{"formula": "hexagonal Y3NiSn3Ge2", "sg": "P-62m", "xc": "r²SCAN", "reflectance at 450 nm [%]": 50, "reflectance at 550 nm [%]": 56, "reflectance at 633 nm [%]": 56, "reflectance at 650 nm [%]": 56}
{"formula": "rhombohedral NiMn(PO4)2", "sg": "R3", "xc": "r2SCAN+U", "magnetization [T]": 0.14}
{"formula": "monoclinic Cs2FeCl5", "sg": "P2_1/c", "xc": "r2SCAN+U+rVV10", "V/N [A^3/atom]": 33.6}
{"formula": "monoclinic BaRh4Se8", "sg": "C2/m", "xc": "r²SCAN", "V/N [A^3/atom]": 21.2}